Simulation summary

GGA-PBEsol run on α-cristobalite SiO2(101) at a coverage of 4.9 OCH3 nm⁻², band of the umbrella of CH3 bonded to O (mixed with the antisymmetric deformation of CH3 bonded to O; 8 modes per cell), lateral cell size 1.6 nm² (remark: not checked against measurements; rough, from few k-points) finished: infrared intensity (per cell, summed over both in-plane directions) = 1.3 km/mol
r2SCAN+rVV10 run on (2×1) Si(001) with H termination everywhere else, band of the umbrella of SiH3 bonded to Ge (one mode per cell) at the reacting site after the step SiH3CH3(g) → SiH3* + CH3* (at the two atoms of one dimer (bare Ge and bare Ge)), lateral cell size 2.4 nm² (remark: not checked against measurements; this method's intensities are noisy on Si and Ge, and weak ones by twofold or more; the product may have lower forms) finished: infrared intensity (per cell, field normal to the surface) = 130 km/mol
rev-vdW-DF2 run on hydroxylated monoclinic HfO2(-111) slab carrying 2.3 bridging and 2.3 terminal OH groups per square nanometer, band of the O-H stretch of OH bonded to Hf (one mode per cell) at the reacting site after the step (O)2HfCl2* + H2O → (O)2HfCl(OH)* + HCl (earlier: HfCl4 binds at O-H and loses Cl as HCl, then the grafted group loses Cl as HCl to another O-H), lateral cell size 1.3 nm² (remark: not checked against measurements; the product may have lower forms) finished: infrared intensity (per cell, field normal to the surface) = 10 km/mol
GGA-PBEsol run on β-Si3N4(0001) with 6.0 NH2 and 6.0 NH per nm², band of the antisymmetric C-H stretch of CH3 bonded to N (the 3rd highest in wavenumber of 3 such; 4 modes per cell) at the reacting site after the step N-H* + HfCp(NMe2)3 → N-Hf(C5H5)(NMe2)2* + HNMe2, 1.5 nm² cell (remark: not checked against measurements; the product may have lower forms) finished: infrared intensity (per cell, field normal to the surface) = 23 km/mol
r2SCAN+rVV10 run on hydroxylated α-Al2O3(0001) (15.3 bridging OH/nm²), band of the O-H stretch of OH bonded to two Al (one mode per cell) at the reacting site before the step O-H* + O-MoF5* → (O)2MoF4* + HF (earlier: MoF6 binds at O-H and loses F as HF), lateral cell size 1.4 nm² (remark: not checked against measurements) finished: infrared intensity (per cell, field normal to the surface) = 14 km/mol
rev-vdW-DF2 run on hydroxylated β-Ga2O3(010), with 5.8 terminal OH and 5.8 bridging OH per nm², band of the Ga-O stretch of OH bonded to Ga (the highest in wavenumber of 3 such; 4 modes per cell), 1.4 nm² cell (remark: not checked against measurements) finished: infrared intensity (per cell, field normal to the surface) = 67 km/mol
rev-vdW-DF2 run on clean Si0.25Ge0.75(001)-2×1, band of the Si-Si stretch of SiH3 bonded to Si (mixed with the motion of the slab's own bonds; one mode per cell) at the reacting site after the step SiH4(g) → SiH3* + H* (at the two atoms of one dimer (bare Si and bare Si)), lateral cell size 2.5 nm² (remark: not checked against measurements; the product may have lower forms) finished: infrared intensity (per cell, field normal to the surface) = 0.3 km/mol
GGA-PBEsol run on (2×1)-reconstructed Ge(100) surface with each dimer atom capped by a single H, band of the symmetric C-H stretch of CH3 bonded to N (6 modes per cell) at the reacting site after the step Ge-H* + Hf(NMe2)4 → Ge-Hf(NMe2)3* + HNMe2, lateral cell size 1.3 nm² (remark: not checked against measurements; the product may have lower forms) finished: infrared intensity (per cell, field normal to the surface) = 70 km/mol